Simulation summary

* TiTl2 (C2/m): optB86b-vdW total magnetic moment per atom 0.0 μB per atom
* Fe2TiSi (Pnma): DFT-r2SCAN total magnetic moment per atom 0.9 μB per atom
* Cu9Fe3Mg8O27Sb4 (P-62m): r²SCAN+U (remark: the magnetic order is undecided) total magnetic moment per atom 0.1 μB per atom
* AlMnSi2 (P42/mnm): DFT-r2SCAN total magnetic moment per atom 0.0 μB per atom
* KNa2O4V (I-42m): DFT-r2SCAN total magnetic moment per atom 0.0 μB per atom
* Au2(O2)F6 (Ibam): r²SCAN+rVV10 total magnetic moment per atom 0.0 μB per atom
* CoMnO5Y (P21/c): r²SCAN+U total magnetic moment per atom 0.0 μB per atom
* Pt4CuIn4 (P-6m2): DFT-r2SCAN total magnetic moment per atom 0.0 μB per atom